According to rev-vdW-DF2//r2SCAN+rVV10, (3-aminopropyl)triethoxysilane adsorbed on β-Si3N4(0001) with 6.0 F and 6.0 NH per nm² (coverage 0.67 per nm², intact) (remark: not checked against measurements) has an adsorption energy (negative if bound) of -0.81 eV.
According to DD-PBE0 on HSE06 geometries, a vacancy of Si next to interstitial F in diamond cubic Si (Fd-3m) (charge -1, spin 1, about C3v symmetry, nucleus: Si with 4 Si at 2.36 to 2.37 Å, 2.36 Å from the atom with the most spin, mean of 6 alike) has a net spin on the atom (in its Voronoi cell) of 0.040 electrons.